Simulation summary

Q: What does GGA-PBEsol give for Mg2ZrAgAuGa2 (P2/m, No. 10)?
A: The formation energy is -0.40 eV per atom.

Q: What does GGA-PBEsol give for Ta3Mo4Cr (P4/mmm)?
A: The formation energy is -0.10 eV per atom.